Na10Co4O9 in P-1 / r2SCAN+U / shear modulus G: 24.4 GPa / elastic modulus: 63.9 GPa / Poisson's ratio (μ): 0.31 / mass per unit volume: 3.14 g/cm^3 / incompressibility K: 55.8 GPa / A^U: 0.23